1. amorphous HfO2 with 6.7 OH per nm², reaction O-H* + HfCpCl3 → O-Hf(C5H5)Cl2* + HCl (HfCpCl3 = trichloro(cyclopentadienyl)hafnium) at a full inhibitor layer of acetylacetone (enol) (bound by Hacac + OH* → C5H7O2* + H2O; 3.3 per nm²), 1.19 nm² cell, gas at 10 Pa: transition-state theory on ωB97M-V//r2SCAN+rVV10 (remark: not checked against measurements; a surface atom is drawn up, over an unknown barrier; an unconfirmed saddle; one patch of a glass that a learned potential made; with estimated vibrations) log10[k(250 °C)/s⁻¹] for the adsorbed precursor state reacting -11.2